Computed values

At the r²SCAN+rVV10 level, CdHeO<sub>6</sub>V<sub>2</sub> [No. 12] shows a D<sub>calc</sub> of 4.08 g cm⁻³, a ΔE vs. competing phases of 24 meV/atom and an E<sub>coh</sub> per atom of 4.91 eV/atom.
At the DFT (r2SCAN) level, RuAs [Pnma] shows a D<sub>calc</sub> of 9.60 g cm⁻³, a ΔE vs. competing phases of 32 meV/atom, an E<sub>coh</sub> per atom of 4.89 eV/atom and a density of states at the Fermi energy of 0.18 per eV per atom.